{"compound": "Ti₂CoRhCu₂", "space_group": "C2/m", "system": "(2,2) superlattice", "method": "r2SCAN", "electronic density of states near the Fermi level (within about 0.4 eV) [states/eV per atom]": 0.443}